DFT results

- Al₃Pd₂ (space group P-3m1), D5₁₃, shear plane (0001), shear direction [-12-10], other five stress components held at zero: PBEsol (remark: the indices depend on the axes' setting, which may be turned 180° about c from the usual one) true (Cauchy) shear stress when sheared by 1.4% 0.97 GPa, true (Cauchy) shear stress when sheared by 3.5% 2.39 GPa, true (Cauchy) shear stress when sheared by 7% 4.66 GPa, true (Cauchy) shear stress when sheared by 10.5% 6.83 GPa, true (Cauchy) shear stress when sheared by 14% 8.52 GPa, true (Cauchy) shear stress when sheared by 17.5% 9.45 GPa
- HfSi2 (space group Cmcm), C49 structure, axes c < a < b, in shear on (100) along [001], other stresses relaxed: PBEsol (remark: past the first instability in r2SCAN) true (Cauchy) shear stress when sheared by 14% 15.5 GPa, true (Cauchy) shear stress when sheared by 17.5% 17.4 GPa, true (Cauchy) shear stress when sheared by 21% 18.5 GPa, true (Cauchy) shear stress when sheared by 24.5% 18.6 GPa, true (Cauchy) shear stress when sheared by 28% 17.9 GPa
- Hf (space group P6₃/mmc), sheared along [2-1-10] on (0001), cell otherwise free to relax: PBEsol true (Cauchy) shear stress when sheared by 1.4% 0.74 GPa, true (Cauchy) shear stress when sheared by 3.5% 1.81 GPa, true (Cauchy) shear stress when sheared by 7% 3.39 GPa, true (Cauchy) shear stress when sheared by 10.5% 4.60 GPa, true (Cauchy) shear stress when sheared by 14% 5.39 GPa, true (Cauchy) shear stress when sheared by 17.5% 5.60 GPa
- ZnCu (space group Pm-3m), sheared along [1-11] on (110), cell otherwise free to relax: RPBE (remark: so low a stress is rough, and there may be a later peak) true (Cauchy) shear stress when sheared by 5.2% 0.37 GPa, true (Cauchy) shear stress when sheared by 7% 0.26 GPa
- ZnO (space group P6₃mc), wurtzite-type, shear along [1-100] on (0001) superimposed on a constant 4 GPa hydrostatic pressure, other stresses relaxed, stress and strain excluding the hydrostatic preload: PBEsol true (Cauchy) shear stress when sheared by 1.4% 0.47 GPa, true (Cauchy) shear stress when sheared by 3.5% 1.16 GPa, true (Cauchy) shear stress when sheared by 7% 2.28 GPa, true (Cauchy) shear stress when sheared by 10.5% 3.34 GPa, true (Cauchy) shear stress when sheared by 14% 4.30 GPa, true (Cauchy) shear stress when sheared by 17.5% 5.12 GPa
- BAs (space group F-43m), shear plane (111), shear direction [11-2], constant isotropic confining pressure 8 GPa, all other stresses relaxed, stress and strain zeroed after pressurization: PBEsol true (Cauchy) shear stress when sheared by 21% 15.6 GPa, true (Cauchy) shear stress when sheared by 24.5% 16.5 GPa, true (Cauchy) shear stress when sheared by 28% 17.0 GPa, true (Cauchy) shear stress when sheared by 31.5% 17.5 GPa, true (Cauchy) shear stress when sheared by 33.2% 17.7 GPa, true (Cauchy) shear stress when sheared by 34.1% 17.7 GPa
- CdS (space group P6₃mc), wurtzite-type, sheared along [2-1-10] on (0001) with the remaining stresses relaxed to zero: PBEsol true (Cauchy) shear stress when sheared by 21% 2.57 GPa, true (Cauchy) shear stress when sheared by 24.5% 2.74 GPa, true (Cauchy) shear stress when sheared by 28% 2.76 GPa, true (Cauchy) shear stress when sheared by 29.8% 2.72 GPa, true (Cauchy) shear stress when sheared by 31.5% 2.60 GPa
- SiC (space group P6₃mc), wurtzite-type, sheared along [2-1-10] on (0001) with the remaining stresses relaxed to zero: r²SCAN true (Cauchy) shear stress when sheared by 21% 29.6 GPa, true (Cauchy) shear stress when sheared by 24.5% 32.6 GPa, true (Cauchy) shear stress when sheared by 28% 34.7 GPa, true (Cauchy) shear stress when sheared by 31.5% 35.7 GPa, true (Cauchy) shear stress when sheared by 35% 35.5 GPa, true (Cauchy) shear stress when sheared by 38.5% 33.2 GPa
- GaSb (space group F-43m), sheared along [-1-12] on (111), cell otherwise free to relax: RPBE true (Cauchy) shear stress when sheared by 21% 4.85 GPa, true (Cauchy) shear stress when sheared by 24.5% 5.15 GPa, true (Cauchy) shear stress when sheared by 26.2% 5.18 GPa, true (Cauchy) shear stress when sheared by 28% 5.15 GPa, true (Cauchy) shear stress when sheared by 31.5% 4.64 GPa
- Os (space group P63/mmc), in shear on (0001) along [2-1-10], other stresses relaxed: r²SCAN true (Cauchy) shear stress when sheared by 1.4% 3.86 GPa, true (Cauchy) shear stress when sheared by 3.5% 9.51 GPa, true (Cauchy) shear stress when sheared by 7% 18.0 GPa